Relaxed structures from a DFT study of interstitial Be at the Ga core of the 30° Shockley partial in GaAs (F-43m)

They can include metastable forms and reference structures, such as a clean host or a free molecule. Learned potentials proposed many of the starting structures, and made any amorphous part.

The defect in the dipole's cell (As288BeGa288, charge +1, net moment 1 μB), relaxed in r2SCAN:
577
Lattice="21.4436 -19.6645 0.9696 20.3312 19.6645 -0.8532 0 0 16.0337" pbc="T T T"
As 12.492 9.402 -0.364
Ga 28.726 10.222 -0.281
As 17.192 6.131 -0.189
As 24.148 6.127 -0.151
Ga 19.509 6.943 -0.155
Ga 26.449 6.951 -0.202
As 19.486 9.396 -0.167
As 26.425 9.395 -0.208
Ga 14.825 10.211 -0.239
Ga 21.8 10.212 -0.159
As 14.851 12.676 -0.212
Ga 24.207 3.678 -0.095
As 21.804 12.665 -0.124
Ga 17.184 13.484 -0.134
Ga 24.116 13.482 -0.149
As 24.137 15.934 -0.074
Ga 15.211 0.406 0.04
Ga 22.042 0.403 0.046
As 17.242 15.943 -0.045
Ga 19.575 16.777 -0.018
As 12.965 -0.463 0.109
Ga 26.858 -2.87 0.249
Ga 12.99 -2.922 0.276
As 31.661 -3.583 0.406
Ga 10.735 -6.305 0.467
Ga 31.626 -6.076 0.494
As 10.758 -3.899 0.471
As 8.397 -7.011 0.6
Ga 6.105 -2.901 0.727
Ga 34.025 -2.805 0.846
As 6.137 -0.43 0.886
Ga 3.899 0.44 0.974
As 41.19 -0.423 1.11
Ga 38.91 0.418 1.174
As 4.22 2.883 1.207
As 34.217 -0.364 1.291
Ga 6.588 3.677 1.278
Be 32.25 0.678 1.399
As 6.638 6.139 1.373
Ga 34.49 3.769 1.489
As 34.536 6.199 1.532
Ga 8.983 6.923 1.553
Ga 11.327 10.244 1.614
As 11.427 2.804 1.674
As 32.241 2.888 1.679
As 13.688 6.126 1.715
Ga 29.905 7.002 1.694
As 29.897 9.435 1.705
As 9.582 -0.627 1.77
Ga 13.742 3.667 1.79
Ga 27.66 3.696 1.837
As 27.618 6.144 1.792
Ga 16.013 6.942 1.8
As 15.998 9.401 1.778
As 22.959 9.395 1.841
Ga 18.323 10.211 1.835
Ga 25.267 10.211 1.805
As 25.265 12.659 1.837
As 18.433 2.857 1.903
As 25.376 2.858 1.912
Ga 20.738 3.675 1.916
As 20.676 6.127 1.858
Ga 22.984 6.945 1.85
As 18.339 12.668 1.87
Ga 20.659 13.487 1.892
As 30.32 -0.314 1.995
Ga 11.773 0.386 2.045
Ga 25.522 0.408 2.032
As 20.707 15.942 1.974
Ga 23.025 16.776 1.959
As 16.3 -0.419 2.089
As 23.228 -0.419 2.058
Ga 18.587 0.408 2.054
As 18.731 -16.784 2.209
Ga 21.049 -15.952 2.177
As 21.049 -3.684 2.19
Ga 16.416 -2.871 2.206
Ga 23.359 -2.871 2.194
As 21.111 -13.497 2.251
Ga 16.512 -12.66 2.308
Ga 23.434 -12.679 2.264
As 16.509 -10.215 2.332
As 23.457 -10.221 2.29
Ga 18.819 -9.4 2.289
Ga 25.783 -9.408 2.335
As 18.796 -6.95 2.272
As 25.782 -6.945 2.307
Ga 14.165 -6.16 2.342
Ga 21.107 -6.136 2.257
As 14.127 -3.711 2.291
As 28.085 -3.654 2.284
Ga 30.399 -2.764 2.317
Ga 28.109 -6.123 2.376
Ga 9.565 -3.014 2.407
As 30.449 -10.262 2.481
Ga 11.884 -9.444 2.461
As 11.874 -7.011 2.483
As 32.792 -6.938 2.533
Ga 7.239 -6.195 2.619
As 7.254 -3.754 2.677
Ga 35.132 -6.156 2.751
As 35.185 -3.691 2.838
Ga 7.495 0.4 2.777
Ga 37.54 -2.887 2.939
As 2.812 -0.425 2.974
Ga 0.539 0.423 3.033
As 37.748 -0.428 3.165
Ga 35.486 0.446 3.227
As 7.802 2.82 3.27
As 35.626 2.902 3.453
Ga 10.179 3.584 3.607
Ga 31.073 3.78 3.635
As 10.163 6.071 3.586
Ga 33.384 6.998 3.554
As 12.494 9.402 3.644
As 31.073 6.209 3.676
Ga 12.492 6.925 3.694
Ga 28.733 10.24 3.72
As 14.932 2.852 3.836
As 28.82 2.894 3.846
As 17.189 6.128 3.82
Ga 26.451 6.961 3.799
As 19.488 9.397 3.841
As 26.431 9.407 3.798
Ga 14.825 10.215 3.771
Ga 21.804 10.215 3.85
As 14.847 12.681 3.797
Ga 28.995 0.448 3.914
As 21.91 2.856 3.93
Ga 17.25 3.673 3.887
Ga 24.204 3.683 3.904
As 24.151 6.132 3.853
Ga 19.507 6.942 3.854
As 21.817 12.67 3.884
Ga 17.181 13.485 3.876
Ga 24.131 13.493 3.859
As 24.179 15.948 3.93
As 26.709 -0.411 4.048
Ga 22.049 0.405 4.041
As 17.237 15.943 3.966
Ga 19.569 16.774 3.994
As 12.79 -0.44 4.131
As 19.761 -0.417 4.061
Ga 15.089 0.405 4.059
As 22.185 -16.781 4.173
Ga 24.52 -15.955 4.189
Ga 17.602 -15.942 4.231
As 17.578 -3.689 4.214
As 24.546 -3.683 4.22
Ga 19.877 -2.868 4.182
Ga 26.864 -2.863 4.247
As 17.649 -13.49 4.298
As 24.587 -13.499 4.269
Ga 19.963 -12.673 4.264
Ga 26.922 -12.694 4.337
As 19.974 -10.219 4.291
Ga 15.353 -9.406 4.347
Ga 22.292 -9.405 4.29
As 15.329 -6.961 4.338
As 22.276 -6.95 4.27
Ga 17.633 -6.139 4.276
Ga 24.596 -6.14 4.294
Ga 12.948 -2.89 4.279
As 13.05 -10.237 4.439
As 26.951 -10.229 4.352
As 29.294 -6.941 4.409
As 31.64 -3.601 4.399
Ga 29.285 -9.42 4.459
Ga 10.689 -6.153 4.473
Ga 31.623 -6.092 4.502
As 10.656 -3.695 4.475
As 8.391 -6.985 4.607
Ga 6.169 -2.896 4.731
Ga 33.998 -2.885 4.839
As 6.376 -0.434 4.83
Ga 4.067 0.412 4.937
As 41.153 -0.425 5.132
As 34.277 -0.423 5.204
Ga 38.877 0.423 5.192
As 4.248 2.869 5.206
Ga 6.607 3.66 5.275
As 6.649 6.128 5.369
Ga 34.546 3.781 5.487
As 34.537 6.211 5.544
Ga 32.204 0.67 5.614
Ga 8.99 6.916 5.557
Ga 11.327 10.24 5.623
As 11.4 2.797 5.69
As 32.224 3.048 5.67
As 13.682 6.117 5.727
Ga 29.899 7.01 5.687
As 29.893 9.443 5.705
Ga 13.725 3.652 5.806
Ga 27.639 3.712 5.835
As 27.611 6.156 5.798
Ga 16.008 6.938 5.809
As 15.998 9.399 5.786
As 22.959 9.393 5.849
Ga 18.324 10.21 5.842
Ga 25.266 10.21 5.813
As 25.263 12.656 5.85
As 18.432 2.857 5.911
As 25.362 2.862 5.914
Ga 20.738 3.674 5.922
As 20.677 6.126 5.865
Ga 22.985 6.943 5.857
As 18.343 12.667 5.875
Ga 20.665 13.489 5.896
As 30.12 -0.414 6.012
Ga 18.582 0.407 6.04
Ga 25.492 0.412 6.017
As 20.72 15.945 5.975
Ga 23.042 16.783 5.956
As 16.294 -0.418 6.061
As 23.205 -0.42 6.059
Ga 11.599 0.371 6.127
As 18.725 -16.782 6.219
Ga 21.046 -15.951 6.189
As 21.043 -3.684 6.201
Ga 16.402 -2.869 6.204
Ga 23.351 -2.871 6.2
As 21.108 -13.497 6.261
Ga 16.515 -12.653 6.317
Ga 23.431 -12.679 6.273
As 16.508 -10.209 6.345
As 23.454 -10.222 6.298
Ga 18.819 -9.398 6.3
Ga 25.78 -9.415 6.345
As 25.774 -6.954 6.316
As 18.792 -6.948 6.284
Ga 14.159 -6.149 6.34
Ga 21.103 -6.137 6.266
As 14.111 -3.701 6.282
As 28.065 -3.674 6.295
Ga 11.877 -9.427 6.442
As 11.863 -6.992 6.443
Ga 28.1 -6.141 6.387
Ga 30.401 -2.866 6.35
As 30.45 -10.267 6.488
As 32.789 -6.943 6.544
Ga 7.235 -6.194 6.639
Ga 9.535 -2.966 6.564
As 7.24 -3.76 6.717
Ga 35.127 -6.159 6.765
As 35.172 -3.69 6.857
Ga 37.528 -2.888 6.945
As 2.867 -0.417 6.927
Ga 7.408 0.404 6.932
As 9.577 -0.603 7.033
Ga 0.58 0.42 7.002
As 37.687 -0.422 7.172
Ga 35.413 0.46 7.282
As 7.768 2.835 7.296
As 35.611 2.907 7.476
Ga 10.155 3.58 7.622
As 10.158 6.068 7.599
Ga 33.376 7.016 7.567
Ga 31.026 3.81 7.69
As 31.058 6.234 7.68
Ga 12.487 6.923 7.703
As 12.494 9.4 7.653
Ga 28.727 10.231 7.729
As 14.939 2.845 7.845
As 28.786 2.899 7.842
As 17.191 6.13 7.828
Ga 26.446 6.958 7.811
As 19.488 9.396 7.849
As 26.426 9.402 7.808
Ga 14.826 10.212 7.778
As 14.851 12.679 7.804
Ga 28.885 0.457 7.947
As 21.905 2.853 7.94
Ga 17.247 3.676 7.894
Ga 24.2 3.679 7.915
As 24.148 6.128 7.863
Ga 19.509 6.942 7.863
Ga 21.803 10.213 7.858
As 21.811 12.667 7.893
Ga 17.186 13.485 7.879
Ga 24.123 13.489 7.868
As 24.158 15.941 7.943
As 26.633 -0.423 8.04
As 17.246 15.944 7.964
Ga 19.581 16.778 7.994
As 12.899 -0.436 8.113
As 19.731 -0.415 8.073
Ga 15.159 0.396 8.065
Ga 22.029 0.402 8.05
As 22.196 -16.785 8.174
Ga 24.532 -15.961 8.188
Ga 17.599 -15.947 8.242
As 17.56 -3.682 8.222
As 24.532 -3.692 8.225
Ga 19.863 -2.866 8.19
As 17.644 -13.495 8.307
As 24.591 -13.504 8.27
Ga 19.96 -12.677 8.273
Ga 26.929 -12.706 8.338
As 19.972 -10.224 8.299
Ga 22.289 -9.41 8.299
As 15.314 -6.95 8.346
As 22.271 -6.956 8.277
Ga 17.621 -6.133 8.285
Ga 24.589 -6.148 8.302
Ga 12.952 -2.89 8.291
Ga 26.845 -2.873 8.257
As 13.032 -10.209 8.445
As 26.952 -10.239 8.359
Ga 15.343 -9.397 8.356
As 29.291 -6.95 8.419
As 31.643 -3.614 8.43
Ga 29.284 -9.428 8.467
Ga 10.728 -6.252 8.489
Ga 31.621 -6.105 8.516
As 10.718 -3.847 8.493
As 8.399 -7.002 8.616
Ga 6.128 -2.873 8.747
Ga 33.999 -2.846 8.861
As 6.211 -0.41 8.914
Ga 3.957 0.423 8.98
As 41.189 -0.421 9.113
Ga 38.899 0.419 9.172
As 4.228 2.875 9.223
As 34.196 -0.389 9.257
Ga 6.592 3.669 9.291
As 6.641 6.133 9.388
Ga 34.503 3.772 9.509
As 34.532 6.203 9.548
Ga 8.986 6.916 9.568
Ga 11.328 10.236 9.633
As 11.414 2.793 9.697
As 32.185 3.044 9.662
As 13.685 6.121 9.734
Ga 29.897 7.014 9.706
As 29.893 9.446 9.719
Ga 13.726 3.659 9.807
As 27.611 6.155 9.81
Ga 16.009 6.94 9.816
As 15.998 9.4 9.795
Ga 18.323 10.211 9.85
Ga 25.266 10.21 9.824
As 30.011 -0.429 9.937
As 18.428 2.855 9.922
As 25.362 2.86 9.927
Ga 20.736 3.671 9.935
Ga 27.64 3.71 9.859
As 20.675 6.124 9.876
Ga 22.983 6.942 9.868
As 22.959 9.392 9.859
As 18.341 12.668 9.884
As 25.264 12.657 9.856
Ga 20.662 13.489 9.906
As 9.511 -0.61 9.951
Ga 25.482 0.41 10.037
As 20.713 15.945 9.987
Ga 23.033 16.779 9.971
As 16.272 -0.416 10.114
As 23.199 -0.424 10.068
Ga 11.695 0.364 10.092
Ga 18.569 0.406 10.075
Ga 32.147 0.664 10.069
As 18.728 -16.787 10.223
Ga 21.05 -15.957 10.192
As 21.041 -3.687 10.204
Ga 16.398 -2.867 10.225
Ga 23.349 -2.875 10.209
As 21.109 -13.503 10.267
Ga 16.51 -12.657 10.324
Ga 23.433 -12.687 10.278
As 16.506 -10.213 10.347
As 23.451 -10.23 10.305
Ga 18.817 -9.401 10.304
Ga 25.777 -9.423 10.35
As 18.791 -6.951 10.286
As 25.766 -6.963 10.323
Ga 21.101 -6.139 10.272
As 14.104 -3.694 10.305
As 28.04 -3.69 10.303
Ga 30.356 -2.855 10.343
Ga 28.09 -6.153 10.395
Ga 14.153 -6.144 10.361
As 30.449 -10.268 10.499
Ga 11.878 -9.426 10.48
As 11.861 -6.99 10.505
Ga 9.547 -2.961 10.475
As 32.794 -6.948 10.554
Ga 7.236 -6.193 10.636
As 7.251 -3.757 10.702
Ga 35.132 -6.159 10.77
As 35.184 -3.691 10.856
Ga 37.545 -2.896 10.949
Ga 7.524 0.394 10.906
As 2.834 -0.421 10.98
Ga 0.553 0.42 11.037
As 37.757 -0.437 11.168
Ga 35.485 0.394 11.266
As 7.781 2.832 11.303
As 35.609 2.869 11.469
Ga 10.157 3.578 11.619
As 10.162 6.067 11.608
Ga 33.386 6.996 11.576
Ga 31.04 3.837 11.686
As 31.058 6.251 11.706
Ga 12.489 6.921 11.712
As 12.494 9.399 11.664
Ga 28.731 10.237 11.741
As 17.186 6.124 11.837
Ga 26.45 6.958 11.824
As 26.43 9.404 11.818
Ga 14.824 10.213 11.787
As 14.848 12.68 11.815
Ga 28.876 0.436 11.924
As 14.924 2.845 11.853
As 28.806 2.89 11.855
Ga 17.243 3.668 11.905
Ga 24.207 3.68 11.93
As 24.151 6.13 11.873
Ga 19.505 6.939 11.872
As 19.486 9.394 11.858
Ga 21.802 10.213 11.867
As 21.813 12.668 11.901
Ga 17.182 13.481 11.891
Ga 24.127 13.491 11.876
As 21.912 2.854 11.951
As 17.24 15.938 11.979
As 24.171 15.946 11.952
Ga 19.57 16.774 12.005
As 19.763 -0.419 12.076
As 26.624 -0.427 12.072
Ga 15.064 0.397 12.1
Ga 22.051 0.404 12.065
As 22.187 -16.784 12.187
Ga 17.588 -15.954 12.243
Ga 24.522 -15.957 12.199
As 17.576 -3.691 12.225
As 24.53 -3.694 12.237
Ga 19.875 -2.87 12.198
As 12.752 -0.438 12.193
As 17.641 -13.5 12.312
As 24.588 -13.501 12.285
Ga 19.958 -12.68 12.279
Ga 26.923 -12.694 12.349
As 19.969 -10.226 12.305
Ga 22.287 -9.412 12.305
As 15.328 -6.961 12.348
As 22.268 -6.957 12.285
Ga 24.587 -6.15 12.312
Ga 17.632 -6.14 12.292
Ga 12.938 -2.884 12.31
Ga 26.843 -2.876 12.273
As 26.951 -10.23 12.368
Ga 15.353 -9.406 12.363
As 29.294 -6.943 12.426
As 31.647 -3.598 12.418
As 13.051 -10.239 12.451
Ga 29.285 -9.422 12.475
Ga 10.684 -6.15 12.512
Ga 31.624 -6.092 12.517
As 10.646 -3.691 12.527
Ga 32.238 0.656 12.522
As 8.388 -6.989 12.625
Ga 6.16 -2.904 12.749
Ga 34.018 -2.863 12.866
As 6.338 -0.439 12.896
Ga 4.041 0.416 12.981
As 41.16 -0.425 13.134
Ga 38.886 0.424 13.198
As 4.24 2.874 13.226
As 34.311 -0.421 13.322
Ga 6.594 3.68 13.29
As 6.643 6.141 13.391
Ga 34.534 3.744 13.512
As 34.532 6.182 13.56
Ga 8.987 6.922 13.573
Ga 11.327 10.246 13.639
As 11.379 2.778 13.719
As 32.216 2.974 13.68
As 13.674 6.106 13.745
Ga 29.891 7.015 13.724
As 29.892 9.445 13.73
Ga 13.716 3.638 13.822
As 27.612 6.143 13.821
Ga 16.003 6.931 13.825
As 15.994 9.393 13.802
Ga 25.264 10.206 13.833
As 30.156 -0.384 13.934
As 18.436 2.856 13.927
As 25.372 2.86 13.941
Ga 20.741 3.674 13.942
Ga 27.658 3.694 13.873
As 20.677 6.125 13.883
Ga 22.985 6.941 13.877
As 22.957 9.391 13.867
Ga 18.32 10.206 13.859
As 18.339 12.664 13.893
As 25.257 12.651 13.868
Ga 20.66 13.487 13.913
As 20.709 15.943 13.993
Ga 23.027 16.781 13.973
As 16.315 -0.425 14.073
As 23.209 -0.422 14.092
Ga 18.599 0.407 14.059
Ga 25.494 0.412 14.07
As 18.719 -16.782 14.232
Ga 21.042 -15.952 14.2
As 21.044 -3.688 14.217
Ga 16.415 -2.876 14.222
Ga 23.352 -2.874 14.222
As 21.107 -13.498 14.276
Ga 16.508 -12.667 14.333
Ga 23.431 -12.678 14.287
As 23.454 -10.221 14.314
Ga 18.817 -9.405 14.315
As 18.792 -6.954 14.298
As 25.776 -6.95 14.332
Ga 21.103 -6.14 14.283
As 14.126 -3.713 14.292
As 28.07 -3.663 14.311
Ga 11.619 0.369 14.251
As 16.506 -10.22 14.358
Ga 25.781 -9.412 14.36
Ga 14.168 -6.161 14.358
Ga 28.103 -6.132 14.402
Ga 30.404 -2.838 14.358
As 30.45 -10.262 14.506
Ga 11.883 -9.445 14.459
As 11.875 -7.014 14.457
As 32.791 -6.936 14.562
Ga 9.529 -3.013 14.633
Ga 7.231 -6.211 14.655
As 7.226 -3.775 14.738
Ga 35.131 -6.155 14.783
As 35.182 -3.689 14.88
Ga 37.539 -2.893 14.961
As 2.834 -0.417 14.954
Ga 0.555 0.423 15.022
Ga 7.335 0.423 14.986
As 37.746 -0.433 15.191
Ga 32.119 0.746 15.153
As 9.511 -0.62 15.258
As 7.754 2.846 15.313
Ga 35.488 0.426 15.385
As 35.618 2.892 15.502
Ga 10.148 3.591 15.642
As 10.153 6.075 15.617
Ga 33.388 7.008 15.584
As 31.072 6.228 15.699
Ga 12.486 6.924 15.719
Ga 31.072 3.808 15.795
As 14.946 2.847 15.859
As 28.827 2.871 15.869
Ga 17.255 3.679 15.909
As 21.911 2.853 15.96
As 19.746 -0.416 16.092
As 26.691 -0.421 16.074
Ga 28.981 0.414 16.051
As 22.187 -16.781 16.191
Ga 24.522 -15.955 16.203
As 17.573 -3.688 16.238
As 24.542 -3.688 16.245
Ga 19.873 -2.867 16.208
Ga 17.596 -15.947 16.26
As 17.646 -13.495 16.323
As 24.588 -13.498 16.289
Ga 19.961 -12.676 16.289
As 19.974 -10.223 16.316
Ga 22.291 -9.408 16.316
As 22.276 -6.953 16.295
Ga 17.629 -6.138 16.302
Ga 24.595 -6.143 16.321
Ga 26.925 -12.695 16.358
As 26.953 -10.228 16.378
Ga 15.349 -9.406 16.372
As 15.324 -6.96 16.361
As 29.299 -6.935 16.434
As 13.041 -10.22 16.459
Ga 29.286 -9.415 16.484
